Calculated properties

1. SiH₂Cl₂(ads) → SiH₂Cl(ads) + Cl(ads) on Si-terminated Mo₃Si(110): harmonic transition-state theory on RPBE//rev-vdW-DF2 decadic logarithm of the forward rate coefficient in s⁻¹ at 200 °C 9.0, decadic logarithm of the forward rate coefficient in s⁻¹ at 300 °C 9.6, decadic logarithm of the forward rate coefficient in s⁻¹ at 400 °C 10.0, log10(k_rev/s⁻¹) at 300 °C, per site at unit coverages 10.7, log10 of the probability of reaction per surface impingement from the gas at 300 °C -1.1
2. elementary step AlCl₂* → AlCl* + Cl* at the Al/Ir-terminated (110) surface of IrAl: harmonic transition-state theory on rev-vdW-DF2 (remark: this method missed its lab check on barriers) decadic logarithm of the forward rate coefficient in s⁻¹ at 200 °C 9.7, decadic logarithm of the forward rate coefficient in s⁻¹ at 300 °C 10.2, decadic logarithm of the forward rate coefficient in s⁻¹ at 400 °C 10.5, log10(k_rev/s⁻¹) at 300 °C, per site at unit coverages 11.0